Simulation summary

Within r²SCAN, intermetallic NbAgGa2 [P4/mmm] (remark: metallic, and in good metals electrons carry most of the heat) is found to have an electronic thermal conductivity κe at 300 K estimated using the Wiedemann-Franz law of 71 W/mK, a B/G ratio of 2.18, a vl of 5.05 km s⁻¹, a shear wave velocity of 2.70 km s⁻¹, an average sound velocity of 3.01 km s⁻¹, a Debye temperature of 355 K and a minimal lattice thermal conductivity (k_min) of 0.91 W/mK. Y2AgGa [Fm-3m] was studied in r²SCAN (remark: metallic, and in good metals electrons carry most of the heat), where its electronic thermal conductivity κe at 300 K estimated using the Wiedemann-Franz law equals 17 W/mK, its B/G ratio equals 2.02, its vl equals 4.38 km s⁻¹, its shear wave velocity equals 2.39 km s⁻¹, its average sound velocity equals 2.67 km s⁻¹, its Debye temperature equals 277 K and its minimal lattice thermal conductivity (k_min) equals 0.62 W/mK.